Computed values

At the DD-PBE0 on HSE06 geometries level, a Ge substitutional on Zr next to a Mg substitutional on Zr in monoclinic zirconium oxide (charge -1, spin 1/2, about C1 symmetry, nucleus: Zr with 7 O at 2.01 to 2.33 Å, 2.16 Å from the atom with the most spin) (remark: this charge is never the stable one; the isotropic part is numerically unsure by about 3 MHz; the isotropic part lacks core polarization) shows a ⁹¹Zr Fermi contact term A_iso of 13.1 MHz.